According to r2SCAN on HSE06 geometries, the (Hf_{Zr} + C_{O}) complex in monoclinic ZrO2 (charge -1, spin 1/2, on the O site with 4 Zr at a mean 2.21 Å, about C1 symmetry, nucleus: Zr with 6 O at 2.05 to 2.31 Å and 1 C at 2.27 Å, 2.27 Å from the atom with the most spin) (remark: this charge is never the stable one) has a quadrupole interaction constant eQV_zz/h for zirconium-91 of -21.9 MHz and a site spin magnetisation (Voronoi-cell integration) of 0.092 electrons.

At the DD-PBE0 on HSE06 geometries level, the (La_{Hf} + C_{O}) complex in ordered Hf0.5Zr0.5O2 [Pc] (polar orthorhombic phase, Hf and Zr in alternate (001) planes, charge 0, spin 1/2, on the O site with 2 Hf and 2 Zr at a mean 2.19 Å, about C1 symmetry, nucleus: Zr with 7 O at 2.00 to 2.58 Å and 1 C at 2.15 Å, 2.15 Å from the atom with the most spin) (remark: this charge is never the stable one; the sign means little, as η is near 1) shows a quadrupole interaction constant eQV_zz/h for zirconium-91 of -39.2 MHz.